Computed values

| formula | space group | case | method | remark | result |
|---|---|---|---|---|---|
| h-BN | P63/mmc | vanadium (V, which isn't a vacancy) on B's site | r²SCAN+rVV10 | - | Bader charge of the V atom in charge state +2 2.00 e; Bader charge of the V atom in charge state +1 1.86 e; Bader charge of the V atom in charge state 0 1.66 e; Bader charge of the V atom in charge state -1 1.46 e |
| bixbyite O3Y2 | - | vanadium dopant on an Y site, Wyckoff position 24d, coordinated by 6 O at an average distance of 2.28 Å | r2SCAN | this charge state isn't settled | Bader charge of the V atom in charge state +3 2.32 e |